Calculated properties

Compound, Case, Functional, Remark, Quadrupole coupling C_Q of ⁷¹Ga [MHz], Field-gradient asymmetry η
low-density a-InGaZnO₄ (ρ = 5.24 g/cm³), "Ga atom (bonded to 4 O; 2.79 Å from the defect) at an O vacancy holding one H (charge -1; as H on metal; the missing O was bonded to 2 In and 1 Zn; nearest metals In at 1.6 Å, In at 1.8 Å, Zn at 2.2 Å, Zn at 2.6 Å and In at 3.4 Å)", r²SCAN, "such values missed their lab check; a learned potential made the glass; metals trap two of the electrons, and in HSE06 such forms are almost never as stable as charge +1", 20.5, 0.67